Calculated properties

Formula & Symmetry & Method & Mean Bader charge (Ba) [e] & Mean Bader charge (Rh) [e] & Mean Bader charge (Pt) [e] \\
\hline
Ba8Rh3Pt & R-3m & r²SCAN+rVV10 & 0.86 & -1.73 & -1.66 \\